First-principles data

Within RPBE at r2SCAN's lattice, a defect pair of a Mg-on-Sc substitution and a N-on-O substitution (Mg_Sc–N_O) in bixbyite scandium sesquioxide (q = +1, point group C1) is found to have a bond length N-O (at the defect) of 1.411 Å and a mean distance from Mg to 4 O neighbours (for the defect's Mg) of 2.052 Å.
Within r2SCAN+rVV10, an N atom (bonded to O and Co, and to 2 Cu of the surface) of intact adsorbed Co(CO)3(NO) on clean Cu(111) (adsorbate coverage of 1.14 per nm²) is found to have a bond length N-O of 1.29 Å, a bond length N-Co of 1.91 Å, a shortest bond length N-Cu (to the surface) of 1.96 Å, a longest bond length N-Cu (to the surface) of 1.99 Å and a height above the adsorbate-free surface's top heavy atom of 1.5 Å.
Al on Si's site next to N on O's site in ZrSiO4 (I41/amd) (charge +3, C1 symmetry) was studied in PBEsol at r2SCAN's lattice, where its bond length N-O (at the defect) equals 1.171 Å.
A defect pair of a Mg-on-Zr substitution and a N-on-O substitution (Mg_Zr–N_O) in m-zirconium(IV) oxide (C1-symmetric defect at the 3-fold O site, q = +2) was studied in DFT (r2SCAN), where its bond length N-O (the shortest at the defect) equals 1.315 Å and its net spin moment equals 1 μB.
A defect pair of a Mg-on-Al substitution and a N-on-O substitution (Mg_Al–N_O) in alpha-aluminum(III) oxide (q = +1, point group C1) was studied in RPBE at r2SCAN's lattice, where its bond length N-O (at the defect) equals 1.464 Å and its mean distance from Mg to 2 O neighbours (for the defect's Mg) equals 1.884 Å.